Computed values

- TiSi2 (Cmcm), interstitial H: RPBE (remark: not checked against measurements) formation energy relative to that of H's most stable site (extreme Si-rich limit, where a native defect costs no energy) 0.37 eV